According to DD-r2SCANH with spin-orbit coupling, Ra2GaTaO6 (space group Fm-3m) has an excess of the smallest direct bandgap over the fundamental bandgap at the DD-r2SCANH level of 0.00 eV.
According to r2SCAN+U, VSiO3 (space group R-3) has a density of 4.61 g/cc and an energy relative to competing phases of 110 meV atom⁻¹.